According to LAK on r2SCAN geometries, an O atom (of a hydroxyl; neighbours Zn at 1.96 Å (which has 5 O), Zn at 2.11 Å (5 O), In at 2.26 Å (5 O); H at 0.974 Å; 0.97 Å from the defect) at interstitial H (charge +1; as a hydroxyl; nearest metals Zn at 2.3 Å, Zn at 2.4 Å, In at 2.5 Å, Ga at 2.7 Å and Ga at 3.4 Å) in a-InGaZnO4 at a low density of 5.53 g/cm³ (remark: such values missed their lab check; a learned potential made the glass) has a NQCC C_Q for ¹⁷O of -5.36 MHz and an EFG tensor asymmetry of 0.47.